- rutile tin dioxide in No. 136, complex of N substituting for O and Ga substituting for Sn: DFT (r2SCAN) metastable transition level above valence band (+2/+1) 0.75 eV, metastable transition level above valence band (+1/0) 0.80 eV, metastable transition level above valence band (0/-1) 0.31 eV
- BaSn(PO4)2 in C2/m, K on Ba's site: r2SCAN with HSE06 band edges (remark: further charges may be stable) unpaired electrons (charge 0) 1, unpaired electrons (charge -1) 0.00
- C14H13N5OZn in No. 2, neutral vacant N site, 2i site at (0.09, 0.87, 0.09), N-rich conditions: r2SCAN+rVV10 unrelaxed formation energy 0.85 eV, change of net moment 0.9 μB
- zircon (ZrSiO4), complex of Y substituting for Zr and N substituting for O: DFT (r2SCAN) (remark: N_O–Y_Zr(+4) may not be converged; the host may rearrange around N_O–Y_Zr(+4)) metastable transition level above valence band (+4/+3) 0.63 eV
- Cd3SeS2 (100) surface in No. 43, Cd3SeS2 termination above Cd3SeS2, from the bulk band edges: r2SCAN+rVV10 electron affinity 4.87 eV
- AgCd2GaTe4 in No. 121, neutral vacant Cd site, Cd-rich regime: r2SCAN+rVV10 unrelaxed formation energy 2.78 eV, change of net moment 0.0 μB
- Cs2RbLuCl6 in Fm-3m: r2SCAN+rVV10 energy of formation -2.50 eV per atom
- lithium metagermanate (010) surface in No. 36, O termination above 2 Li, from the bulk band edges: hybrid DFT (HSE06) ionization potential 7.88 eV
- Cu0.333Ag2.667AsS4 in Pmn21, random alloy: DFT (r2SCAN) volume 22.0 Å³ per atom
- KNaEuNbO5 (001) surface in No. 129, half a layer of K termination above O, from the bulk band edges: hybrid DFT (HSE06) electron affinity 1.73 eV
- Sr9Cu2Zn4O14 in C2/m, (001) surface, ending in Zn over O, from the bulk band edges: DFT (r2SCAN) ionization potential 4.35 eV
- SbOF3 in No. 2, antisite F on the O sublattice, Wyckoff site 2i, x = 0.03, y = 0.77, z = 0.68: r2SCAN+rVV10 with HSE06 band edges transition level above valence band (+1/-1) 3.50 eV, transition level below conduction band (+1/-1) 1.39 eV